{"compound": "dissociation of Al(N(CH3)2)3Cl* into Al(N(CH3)2)3* and Cl* on Al/Sc-terminated Al3Sc(111)", "method": "rev-vdW-DF2", "d(Al–Cl) at the transition state for the bond being cleaved [Å]": 2.56, "abs(ν_imag) at the TS, rigid slab [cm^-1]": 79, "net charge on the adsorbate at the saddle point (Bader partitioning) [e]": -1.03, "ZPE correction to the forward barrier [eV]": -0.07}
{"compound": "Al(CH3)2Cl(ads) → Al(CH3)2(ads) + Cl(ads) on θ-CuAl2(001) (Al termination, N precoverage 10.9 nm⁻²)", "system": "slab area 1.46 × 10⁻¹⁴ cm² per cell", "method": "rev-vdW-DF2", "remark": "the surface itself rearranges; may include a further rebuilding of the surface", "d(Al–Cl) at the transition state for the bond being cleaved [Å]": 3.30, "abs(ν_imag) at the TS, rigid slab [cm^-1]": 43, "net charge on the adsorbate at the saddle point (Bader partitioning) [e]": -0.03, "ZPE correction to the forward barrier [eV]": -0.02}
{"compound": "Al(CH3)ClF* → Al(CH3)F* + Cl* on the Al-terminated Al3Ti(110) surface", "method": "rev-vdW-DF2", "d(Al–Cl) at the transition state for the bond being cleaved [Å]": 3.14, "abs(ν_imag) at the TS, rigid slab [cm^-1]": 68, "net charge on the adsorbate at the saddle point (Bader partitioning) [e]": -1.28, "ZPE correction to the forward barrier [eV]": -0.01}